Crystal & Symmetry & Case & Theory & Remark & Ionization energy [eV] \\
\hline
SnSSe & P3m1 & sheet, 3 layers & PBE+D3(BJ) & doubtful & 6.3 \\
(001)-oriented monoclinic hafnium oxide surface & - & 10.6 Å film & DFT-PBE & - & 7.1 \\
(010)-oriented GeSi$_{2}$N$_{4}$ surface & P2$_{1}$/m, #11 & 7.5 Å film & DFT-PBE & - & 5.8 \\
Pb6S5Se & P2/m & (110) surface, 3.7 Å film & BLYP & - & 3.9 \\
tin dioxide (SnO$_{2}$) & - & (010)-oriented slab, about 12 Å thick & LAK & - & 7.7 \\
Al4TeSeSO & - & sheet & PBEsol+D3(BJ) & doubtful & 4.6 \\
BiSbSe$_{2}$Te & R3m, #160 & atomically thin sheet, 1 layer & DFT-HSE06 & doubtful & 5.9 \\
Mg$_{3}$Br$_{5}$Cl & - & atomically thin sheet & PW91 & - & 7.5 \\